DFT results

crystal, symmetry, theory, G [GPa], Young's modulus of elasticity [GPa], Poisson's ratio (μ), density [g/cm³], K [GPa], elastic anisotropy (universal index)
Mg6InAl, #123, r²SCAN, 24.6, 62.7, 0.28, 2.78, 46.5, 0.10
Y2CuAl, P4/mmm, r²SCAN, 40.5, 102, 0.26, 5.01, 69.2, 0.34